Calculated properties

Compound  Symmetry  Method  Result
SnBrCl  Pnma  r²SCAN+rVV10  chlorine electric field gradient (Vzz) 6.27 ×10²¹ V/m²; Cl quadrupolar asymmetry parameter ηQ 0.33; magnitude of e²qQ/h at the Cl site 12.4 MHz; frequency of the uppermost Cl NQR line 6.31 MHz
Ga9Zr2Mg  P4/mmm, no. 123  r2SCAN  magnesium electric field gradient (Vzz) 0.53 ×10²¹ V/m²; Mg quadrupolar asymmetry parameter ηQ 0.00; magnitude of e²qQ/h at the Mg site 2.54 MHz; frequency of the uppermost Mg NQR line 0.763 MHz; zirconium electric field gradient (Vzz) 0.20 ×10²¹ V/m²; Zr quadrupolar asymmetry parameter ηQ 0.00
Ni2SrAsN  Cmcm, no. 63  r2SCAN  strontium electric field gradient (Vzz) -5.73 ×10²¹ V/m²; Sr quadrupolar asymmetry parameter ηQ 0.77; magnitude of e²qQ/h at the Sr site 42.3 MHz; frequency of the uppermost Sr NQR line 6.70 MHz; nickel electric field gradient (Vzz) -2.37 ×10²¹ V/m²; Ni quadrupolar asymmetry parameter ηQ 0.70
Ba2ScPd4Sb3  P-4m2  r2SCAN  barium electric field gradient (Vzz) 4.71 ×10²¹ V/m²; Ba quadrupolar asymmetry parameter ηQ 0.03; magnitude of e²qQ/h at the Ba site 26.9 MHz; frequency of the uppermost Ba NQR line 13.4 MHz; scandium electric field gradient (Vzz) 3.56 ×10²¹ V/m²; Sc quadrupolar asymmetry parameter ηQ 0.00
Pt5Gd3  P-62m, no. 189  r2SCAN  gadolinium electric field gradient (Vzz) -14.7 ×10²¹ V/m²; Gd quadrupolar asymmetry parameter ηQ 0.35; magnitude of e²qQ/h at the Gd site 450 MHz; frequency of the uppermost Gd NQR line 230 MHz
SnScCuTe3  Cmcm, no. 63  r²SCAN+rVV10  copper electric field gradient (Vzz) 0.58 ×10²¹ V/m²; Cu quadrupolar asymmetry parameter ηQ 0.46; magnitude of e²qQ/h at the Cu site 3.11 MHz; frequency of the uppermost Cu NQR line 1.61 MHz; scandium electric field gradient (Vzz) -1.37 ×10²¹ V/m²; Sc quadrupolar asymmetry parameter ηQ 0.25
SnLaO  P4/nmm, no. 129  r2SCAN  oxygen electric field gradient (Vzz) 0.63 ×10²¹ V/m²; O quadrupolar asymmetry parameter ηQ 0.00; magnitude of e²qQ/h at the O site 0.390 MHz; frequency of the uppermost O NQR line 0.117 MHz
Co2PtSi4  R-3m  r2SCAN  cobalt electric field gradient (Vzz) -3.36 ×10²¹ V/m²; Co quadrupolar asymmetry parameter ηQ 0.00; magnitude of e²qQ/h at the Co site 34.2 MHz; frequency of the uppermost Co NQR line 7.32 MHz